DFT-PBE gives tetragonal CoNi3Si8 [P4/mmm, No. 123] a volume of 13.2 Å³/atom. CHGNet 0.3.0 (machine-learned potential) gives orthorhombic ordered Ge0.375Si0.625 [Amm2, No. 38] (+4.5% biaxial strain in the (001) plane, other dimensions held) an energy relative to the unstrained cell of 29.27 meV/atom and a mean in-plane stress, positive in tension of 4.952 GPa. DFT (r2SCAN) predicts that CuAu-type In0.5Ga0.5As (+1.6% biaxial strain in the (001) plane) has a lattice constant a of 4.221 Å, a lattice constant c of 5.827 Å, a density of 5.348 g/cm³, a mean distance to the nearest neighbour of 2.533 Å, a shortest distance from In to its first shell of neighbours of 2.632 Å and a longest distance from In to its first shell of neighbours of 2.632 Å. PET-OMAD-S (machine-learned potential) predicts that 6H-zinc sulfide (-1.5% uniaxial strain along [0001]) has an energy relative to the unstrained cell of 1.660 meV/atom and a uniaxial stress, positive in tension of -1.827 GPa. DFT-PBE gives TaMoC2 [R-3m] (at 3 GPa) a change in volume of -0.898 %. DFT-PBEsol predicts that CeMg2Si2-type BaPd2As2 has a lattice constant a of 4.342 Å, a lattice constant c of 5.609 Å, a density of 7.854 g/cm³ and a mean distance to the nearest neighbour of 2.727 Å. When BaPd2As2 (P4/mmm) is measured, a = 4.346, c = 5.758 Å (CeMg2Si2 type). vdW-DF-C09 gives HfSnO4 [P-4m2] a calculated smallest direct gap of 1.945 eV. DFT (LDA) gives cubic YSn3 a volume of 24.3 Å³/atom. HSE06@PBE gives trigonal ordered Cd0.5Zn0.5S [P3m1, No. 156] a calculated band gap of 2.43 eV. DFT-PBEsol gives Ir3Ag [Cmmm] a volume of 14.6 Å³/atom. PBE+D3(BJ) predicts that Ta2WMoSe8 [P3m1] (-0.75% uniaxial strain along [11-20]) has a mean transverse strain of 0.136 %. DFT-PBE predicts that Sn7Si5 [P3m1] (-2% biaxial strain in the (0001) plane) has a lattice constant a of 4.262 Å, a lattice constant c of 21.79 Å, a density of 4.707 g/cm³, a mean distance to the nearest neighbour of 2.593 Å, a shortest distance from Si to its first shell of neighbours of 2.368 Å and a longest distance from Si to its first shell of neighbours of 2.634 Å. DFT-PBEsol gives rhombohedral AlNb2Mo3Co7 [R3m, No. 160] a calculated band gap of 0.00 eV. DFT-PBE predicts that tetragonal ordered Hf0.5Ti0.5N [P4/mmm, No. 123] (-1.6% uniaxial strain along [110]) has a volume of 10.6 Å³/atom. DFT-PBE predicts that orthorhombic CdHgSSe [Pmm2, No. 25] has a density of 6.230 g/cm³, a mean distance to the nearest neighbour of 2.611 Å, a lattice constant a of 4.307 Å, a lattice constant b of 4.313 Å, a lattice constant c of 6.084 Å and a mean distance from the Hg site to its 4 nearest neighbours of 2.650 Å. SevenNet-0 (machine-learned potential) predicts that LiBiGe2O6 [P4/mmm] has a volume of 11.0 Å³/atom. DFT (r2SCAN) predicts that cubic La2FeAlO6 [Fm-3m, No. 225] (at 2.5 GPa) has a lattice constant a of 7.675 Å, a density of 6.708 g/cm³, a mean distance to the nearest neighbour of 2.048 Å, a shortest distance from O to its first shell of neighbours of 1.868 Å, a longest distance from O to its first shell of neighbours of 1.969 Å and a change in volume of -1.207 %. PET-OMAD-S (machine-learned potential) gives tetragonal ordered Sn0.0625Ge0.0625Si0.875 [P-42m, No. 111] (+4.5% uniaxial strain along [001]) an energy relative to the unstrained cell of 12.60 meV/atom and a uniaxial stress, positive in tension of 4.441 GPa. PBE+U gives monoclinic CsNi2O3 [C2/m, No. 12] a volume of 17.7 Å³/atom. DFT-PBE predicts that monoclinic TlBiTeSe [C2/m, No. 12] has a mean distance from the Te site to its 6 nearest neighbours of 3.296 Å. DFT-PBE gives tetragonal YTaO4 (yttrium tantalate) [P-4m2, No. 115] (remark: doubtful) an electron effective mass of 0.69 m_e. PBE+U predicts that orthorhombic CsFeTiF6 [Imma, No. 74] has a largest spin moment on one atom of 3.790 μB. PET-OMat-S (machine-learned potential) predicts that In8NAs4Sb3 [P3m1] has a lowest optical phonon at the zone centre (negative if imaginary) of 19.24 cm⁻¹. DFT (r2SCAN) gives tetragonal CaSrTi2O6 [P4/mmm, No. 123] (at 1.5 GPa) a volume of 11.6 Å³/atom.